Simulation summary

Task: estimate the r2SCAN+rVV10 result for tetragonal Tl₄OCl₂ (P4/mmm).
Answer: volume per atom 29.8 A^3/atom

Q: What does DFT-HSE06 give for hexagonal LiVCl₃ (lithium vanadium chloride) (P6₃22)?
A: The heat of formation is -1.88 eV per atom.